Crystal	System	Method	Remark	Result
HBr adsorbed on bare Si0.5Ge0.5(100), with buckled dimers (p(2×2))	coverage 0.82 per nm², intact	r²SCAN+rVV10	one random arrangement of the alloy; at best metastable, as a reacted form is lower in r2SCAN+rVV10	surface deformation energy 0.02 eV; deformation energy of the adsorbate 0.07 eV; interaction energy of the strained adsorbate and surface in the distortion/interaction analysis -0.47 eV; Ec^nl contribution to E_ads -0.14 eV; ZPE change on adsorption 0.01 eV; largest harmonic wavenumber of the adsorbed species 1713 cm⁻¹
free-standing Hf0.5Zr0.5O2 slab (parent phase: monoclinic P21/c, orientation: (100), cation layers: 6)	1 HF adsorbed on each side of the slab per 27 Å² cell, alternating Hf and Zr cation planes	PBEsol on r²SCAN+rVV10 geometries	not checked against measurements	surface formation energy (mean of both faces, relative to the crystal and free HF at 0 K) 0.42 J/m^2; excess energy over the bulk monoclinic (P21/c) polymorph and free HF molecules at 0 K 120.8 meV per cation; [E(slab + n HF) − E(bare slab) − n E(HF)]/n -2.181 eV
TiN(001)/a-HfO2/TiN(001) MIM structure	Hf atom (bonded to 6 O at 2.02 to 2.21 Å; 5.4 Å into the amorphous HfO2 from the electrode's outer plane) in a stack	r2SCAN	one small model of the interface; the stack has a lower, rebuilt form	ground-state atoms-in-molecules (AIM) charge on Hf 2.69 e
gaseous WCl5(NHMe)	name: pentachloro(methylamido)tungsten	binary-encounter-Bethe (BEB) theory on Hartree-Fock orbitals with an ωB97M-V threshold	not checked against measurements; Hartree-Fock's electronic state may differ from DFT's	total EI cross section (70 eV) 23.5 Å²; total EI cross section (100 eV) 22.9 Å²; total EI cross section (200 eV) 18.1 Å²; total EI cross section (500 eV) 10.5 Å²; total EI cross section (1000 eV) 6.37 Å²